Computed values

decomposition of surface-bound CH₃CCH to surface-bound CH₃CC and hydrogen adatom on Rh(111) by harmonic transition-state theory on r2SCAN+rVV10//rev-vdW-DF2 (remark: the same calculation in rev-vdW-DF2 missed its lab check on barriers; the slab's lower magnetic state isn't used) → log10 of the forward rate constant in s⁻¹ (200 °C) 5.0, log10 of the forward rate constant in s⁻¹ (300 °C) 6.5, log10 of the forward rate constant in s⁻¹ (400 °C) 7.6, log10 of the backward rate constant in s⁻¹ (300 °C, per site at unit coverages) 6.9, log10 of the reaction probability per collision from the gas (300 °C) 0.0
OH-terminated amorphous SiO₂ (4.1 OH nm⁻²), reaction O-H* + MoO2Cl2 → O-MoO2Cl* + HCl at a full inhibitor layer of HCOOH (bound by HCOOH + OH* → CHO2* + H2O; 4.1 per nm²), less one molecule per cell,, 1.45 nm² cell by ωB97M-V//r2SCAN+rVV10 (remark: not checked against measurements; one patch of a glass that a learned potential made; the slab has a lower form) → transition-state energy (relative to the separated reactants) 0.27 eV, activation barrier (from the adsorbed state) 1.34 eV, reaction energy (from the separated reactants to the adsorbed products) -0.25 eV, reaction energy (from the separated reactants to the separated products) 0.14 eV
wurtzite AlN [P63mc], Li on Al's site, charge -2, no free-carrier scattering, averaged over directions by HSE06 (partly with r2SCAN force constants) + T-matrix and Boltzmann transport (remark: the same calculation in r2SCAN missed its lab check on dopants that give free carriers; the defect's scattering is probably a little low) → threshold defect concentration (lowering the lattice thermal conductivity at 300 K by 10%) 1.7e+19 cm⁻³, threshold defect concentration (lowering the lattice thermal conductivity at 300 K by 50%) 2.2e+20 cm⁻³
isolated Sr⁰–Ag⁰ atom pair, lowest electronic state found, head-on collision, by centre-of-mass energy by scalar-relativistic LDA (remark: not checked against measurements) → distance of closest approach (at 1000 eV) 0.676 Å, distance of closest approach (at 3000 eV) 0.477 Å
4H polytype of SiC (P6₃mc) with indium substituted for 6.25% of its carbon atoms (3.0×10²¹ dopants per cm³), periodic array of neutral dopants, site beside 4 Si (hexagonal), at the undoped r2SCAN lattice, site symmetry 3m, no spin-orbit coupling by r2SCAN meta-GGA (remark: not checked against measurements; another form is close in energy, and other methods may prefer it) → calculated mean energy of the third-lowest impurity band in the gap (above the valence band edge) 2.47 eV, calculated bottom of the third-lowest impurity band in the gap (above the valence band edge) 1.97 eV, calculated top of the third-lowest impurity band in the gap (above the valence band edge) 3.12 eV, filling of the third-lowest impurity band in the gap 52 %, share on In of the third-lowest impurity band in the gap 31 %, share on In's neighbors of the third-lowest impurity band in the gap 26 %
TiN(100) (clean surface), reaction [C4H10O3Si]H* + MoCl5 → [C4H10O3Si]MoCl4* + HCl at a full inhibitor layer of butyltrihydroxysilane (bound by Si(nBu)(OH)3 → SiC4H11O3* + ½ H2; 5.6 per nm²), less one molecule per cell,, 1.78 nm² cell, gas at 10 Pa by transition-state theory on rev-vdW-DF2//r2SCAN+rVV10 (remark: not checked against measurements; with estimated vibrations) → log10 of the reverse rate constant in s⁻¹ (400 °C) 9.5, log10 of the reaction probability per collision (400 °C) -12.4
low-density a-InGaZnO₄ (ρ = 4.75 g/cm³), In atom (with a share of the trapped electrons; neighbours O at 2.15 and 2.28 Å; nearest metal In at 3.42 Å; 3.87 Å from the defect) at an O vacancy holding one H (charge -1; as H on metal; the missing O was bonded to 1 Ga and 2 Zn; nearest metals Ga at 1.8 Å, Zn at 2.3 Å, Zn at 2.7 Å, In at 3.1 Å and Ga at 3.8 Å) by LAK on r2SCAN geometries (remark: such values missed their lab check, which had only other elements; a learned potential made the glass; metals trap two of the electrons, and in HSE06 such forms are almost never as stable as charge +1; the sign means little, as η is near 1) → quadrupole coupling C_Q of ¹¹⁵In 376 MHz, field-gradient asymmetry η 0.91
Sc-doped wurtzite AlN with Sc on 33.3% of cation sites, (0001) film at -3% biaxial strain, one quasi-random Al32Sc16N48 cell by r2SCAN meta-GGA (remark: not checked against measurements) → lattice constant a 3.166 Å, lattice constant c 5.179 Å
Pb_S defect in a free-standing 2H-MoS₂ monolayer by r2SCAN+rVV10 + spin-orbit coupling (remark: such values missed their lab check) → transition level above valence band (+2/+1) -0.70 eV, transition level below conduction band (+2/+1) 2.43 eV, transition level relative to the vacuum level (+2/+1) -6.83 eV, transition level above valence band (+1/0) 0.23 eV, transition level below conduction band (+1/0) 1.50 eV, transition level relative to the vacuum level (+1/0) -5.90 eV
the aqueous cleavage of the Al-O bond of Al(OH)2(H2O)-OAl(OH)2(H2O) (a cluster model of Al2O3) by water (helped by NH3), 3 further explicit waters, etchant at 1 mol/L, hydrolysis by ωB97M-V/C-PCM//B3LYP-D4 (remark: this method missed its lab check; includes the metal's uptake of water; the metal may hold too few waters; forms with a further bridge, which can be much lower, were left out) → Gibbs energy of the reactant complex relative to the separated reactants (25 °C) -44.2 kJ/mol, Gibbs energy of the transition state relative to the separated reactants (Al-O breaks, 25 °C) -9.3 kJ/mol, Gibbs energy of the product complex relative to the separated reactants (25 °C) -27.2 kJ/mol
bare Mo(110), Al atom (in C4H10Al; bonded to 2 C, and to 4 Mo of the surface) of reacted AlEt3 (split into C4H10Al (on Mo) and C2H5 (on Mo)), coverage 0.89 per nm² by r2SCAN ΔSCF on r2SCAN+rVV10 geometries (remark: not checked against measurements; other products may be lower) → core-level Al 2p3/2 binding-energy shift (relative to Al bonded to 3 C in gaseous AlEt3, after adding the adsorbate-free surface's work function) -2.16 eV, initial-state part of the Al 2p3/2 shift (relative to Al bonded to 3 C in gaseous AlEt3, after adding the adsorbate-free surface's work function) 0.99 eV, final-state (screening) part of the Al 2p3/2 shift (relative to Al bonded to 3 C in gaseous AlEt3, after adding the adsorbate-free surface's work function) -3.15 eV
HBr adsorbed on bare RuAl(110), coverage 1.00 per nm², reacted: split into Br (on Al and Ru) and H (on Ru), 1 Br-H bond opened by rev-vdW-DF2 (remark: the same calculation in r2SCAN+rVV10 missed its lab check; other products may be lower) → reactive adsorption energy from the gas (negative if exothermic) -2.44 eV
isolated Tc⁰–Sn⁰ atom pair, lowest electronic state found, relative to the separate atoms by scalar-relativistic r2SCAN (remark: not checked against measurements; r2SCAN's free Tc atom has a configuration that isn't the lowest in CCSD(T)) → interaction energy (1.8 Å apart) 6.227 eV, interaction energy (2 Å apart) 0.338 eV, interaction energy (2.2 Å apart) -2.059 eV, interaction energy (2.4 Å apart) -2.854 eV
Si(111):H with one H per top Si, etch step H2O2(g) → H2O (near the surface, with no covalent bond to it) + O (on its neighbour Si and the site's own Si), with the surface's Si-Si (the named bond) parted (the first reaction of H2O2 near the Si-Si back bond of (*Si)2SiF2; once the site has reacted with 1 HF), 1.15 nm² cell by transition-state theory on RPBE//r2SCAN+rVV10 (remark: r2SCAN+rVV10 missed its lab check on barriers; another bond may react more easily) → log10 of the rate of crossing the barrier in s⁻¹ (from the gas at 1 Torr, per free site, 25 °C) -9.3, log10 of the rate of crossing the barrier in s⁻¹ (from the gas at 1 Torr, per free site, 250 °C) -4.6, log10 of the rate of crossing the barrier in s⁻¹ (from the gas at 1 Torr, per free site, 600 °C) -2.0
SiC [P63mc], interstitial H at the C core of the Frank partial of vacancy type, 4H polytype, Burgers vector 1/4[0001], line along ⟨11-20⟩, fault plane (0001), lowest core structure found, one defect per 12.3 Å of line by HSE06 on r2SCAN geometries (remark: the same calculation in r2SCAN missed its lab check in Si) → binding energy to the dislocation (positive if they attract, Fermi level 0.74 eV above the valence band) 2.15 eV, binding energy to the dislocation (positive if they attract, Fermi level 2.27 eV above the valence band) 1.90 eV
Si2ON2 [Cmc21], P on O's site by r2SCAN with HSE06 band edges (remark: an unsure finite-size correction; the carriers may be the host's own; a charge may not be stable; the host's gap may be too narrow; this method missed its lab check) → transition level above valence band (+3/+2) 0.39 eV, transition level below conduction band (+3/+2) 6.23 eV
tetragonal (P42/nmc) Hf0.5Zr0.5O2 with Bi on 18.8% of the cation sites and compensating vacancies on 4.69% of the O sites, stress-free, one quasi-random Hf13Zr13Bi6O61 cell by r2SCAN+rVV10 (remark: the tetragonal cell is distorted, and is tetragonal only on average) → effective coordination number of O 3.3, mean bond length of O 2.160 Å
gas-phase dissociative electron attachment e⁻ + CuMe2 → CuMe + CH3⁻ by PBE0-D3(BJ)//ωB97X-D3(BJ) (remark: not checked against measurements; the double hybrid and the other functionals disagree) → thermochemical threshold energy at 0 K 1.34 eV
wurtzite AlN with 16.7% Be and 16.7% Hf on the cation sublattice, stress-free, one quasi-random Al32Be8Hf8N48 cell, uniform polarization reversal through the layered hexagonal structure by r2SCAN meta-GGA (remark: the same calculation in r2SCAN+rVV10 missed its lab check; real films switch at far lower fields) → intrinsic coercive field from the path's steepest slope (forward) 19.2 MV/cm, intrinsic coercive field from the path's steepest slope (backward) 18.9 MV/cm
hydrogenated amorphous silicon carbonitride (a-SiCN:H, 39 at.% H, Si₃₆N₂₂C₂₈H₅₄ cell), one H2O molecule, at one cell's lowest site, centred 2.33 Å from the nearest atom of the undisturbed glass, closest contact H to N 1.98 Å by PBE0-D3(BJ) on r2SCAN+rVV10 geometries (remark: not checked against measurements; the glass is a bond-switching model; for the intact gas, which may also react with the glass) → solution energy (from the free gas, negative if bound) -0.53 eV
OH-terminated amorphous Al₂O₃ (7.2 OH nm⁻²), reaction Mo(cht)(CO)3 → Mo(cht)(CO)2* + CO (Mo(cht)(CO)3 = tricarbonyl(cycloheptatriene)molybdenum) at a full inhibitor layer of ethanol (bound by EtOH + OH* → C2H5O* + H2O; 5.4 per nm²), 1.11 nm² cell, gas at 10 Pa by transition-state theory on ωB97M-V//r2SCAN+rVV10 (remark: not checked against measurements; from a constrained structure, not a true saddle; one patch of a glass that a learned potential made; the final products' energy is unknown; the slab has a lower form; with estimated vibrations) → log10 of the net rate per site in s⁻¹, ignoring competing reactions (150 °C) -54.9, log10 of the net rate per site in s⁻¹, ignoring competing reactions (250 °C) -44.8, log10 of the net rate per site in s⁻¹, ignoring competing reactions (350 °C) -38.0
F_O at the 180° domain wall on (010) in polar orthorhombic HfO₂ (space group Pca2_1), with the tetragonal pattern reversed and the polar layers in register, which is locally Pbca, charge +1, defect at (0.25, 0.75, 0.25) of the non-polar parent's cell, 3-fold O site, one defect per 53 Å² of wall, wall moving with oxygen crossing the cation plane by HSE06 on r2SCAN+rVV10 geometries (remark: not checked against measurements; uncorrected for its images' field, which can attract the wall) → barrier for the wall to step through the defect (easier direction) 0.959 eV, barrier for the wall to step through the defect (harder direction) 1.027 eV, highest overall climb for the wall to pass the defect (easier direction) 1.057 eV, highest overall climb for the wall to pass the defect (harder direction) 1.058 eV
Ru(0001) with a quarter monolayer of atomic oxygen adsorbed at hcp hollows in a (2×2) arrangement, C atom (bonded to H, 2 C and Zr; one of 5 alike) of intact adsorbed ZrCp(NMe2)3, coverage 0.99 per nm² by PBEsol ΔSCF on r2SCAN+rVV10 geometries (remark: its lab check passed, but had no case like this) → core-level C 1s binding energy (from the Fermi level, calibrated to one measured line) 284.63 eV
isolated Ge⁰–Br⁰ atom pair, lowest electronic state found, relative to the separate atoms by scalar-relativistic PBE0 (remark: not checked against measurements) → interaction energy (1.2 Å apart) 52.70 eV, interaction energy (1.3 Å apart) 33.77 eV, interaction energy (1.4 Å apart) 20.95 eV, interaction energy (1.5 Å apart) 12.28 eV, interaction energy (1.6 Å apart) 6.448 eV, interaction energy (1.8 Å apart) 0.004 eV